DFT results

InP/MgSe on In0.3125Ga0.6875As(110) by HSE06 + SOC (remark: this method failed a lab check: barrier for electrons) => Ec(MgSe) - Ec(InP) 0.665 eV
Al0.875Ga0.125P0.8125Sb0.1875–Al0.6875Ga0.3125As0.0625P0.9375 heterointerface (substrate: AlAs0.4375P0.5625(001)) by HSE06 + SOC => Ec(Al0.6875Ga0.3125As0.0625P0.9375) - Ec(Al0.875Ga0.125P0.8125Sb0.1875) 0.0238 eV, Ev(Al0.875Ga0.125P0.8125Sb0.1875) - Ev(Al0.6875Ga0.3125As0.0625P0.9375) 0.380 eV, calculated energy gap of Al0.875Ga0.125P0.8125Sb0.1875 1.62 eV, calculated energy gap of Al0.6875Ga0.3125As0.0625P0.9375 2.03 eV